Calculated properties

## Y₂RhAgBi₂ [No. 122]
r2SCAN+rVV10 results
formation energy: -0.8 eV/atom

## tribasic sodium phosphate (Na₃PO₄) [No. 31]
DFT (PBE) results
formation energy: -2.2 eV/atom
experimental value: Na3PO4 (tetragonal, P-421c): formation enthalpy = -1917 kJ/mol (298 K)

## O-form phosphorus(V) oxide
DFT (PBE) results
formation energy: -1.9 eV/atom
experimental value: formation enthalpy = -3096 kJ/mol for P4O10 (orthorhombic, 298 K)

## MnFe3 [P63/mmc], no spin
DFT (PBE) results
formation energy: 0.0 eV/atom

## LiMn₅Au₃ [No. 5]
DFT (r2SCAN) results
formation energy: -0.3 eV/atom

## MnW₂O₇ [No. 148]
DFT (PBE) results
formation energy: -2.0 eV/atom

## Ta₅SnSi₂ [No. 69]
DFT (r2SCAN) results
formation energy: -0.4 eV/atom

## Ra3Ag2O4Br2 [I4/mmm]
rev-vdW-DF2 results
formation energy: -1.7 eV/atom

## antimony(III) sulfide (Sb₂S₃) [No. 11]
r2SCAN+rVV10 results
formation energy: -0.3 eV/atom
experimental value: Sb2S3 (Pnma): formation enthalpy = -141.8 kJ/mol (298 K)

## YInS2 [R-3m]
HSEsol results
formation energy: -1.6 eV/atom

## potassium metaphosphate (KPO₃) [No. 36]
DFT (PBE) results
formation energy: -2.2 eV/atom
experimental value: KPO3 (monoclinic, P21/c): formation enthalpy = -1246 kJ/mol

## Rb2PtBr5 [P4/mmm]
r2SCAN+rVV10 results
formation energy: -1.2 eV/atom

## Fe₃Sn [No. 221]
DFT (r2SCAN) results
formation energy: 0.1 eV/atom

## CaLa₃Mn₄O₁₂ [No. 6]
DFT (r2SCAN) results
formation energy: -2.9 eV/atom

## NaPdF₄ [No. 14]
DFT (r2SCAN) results
formation energy: -2.0 eV/atom

## LuIr₃B [No. 221]
DFT (PBE) results
formation energy: -0.7 eV/atom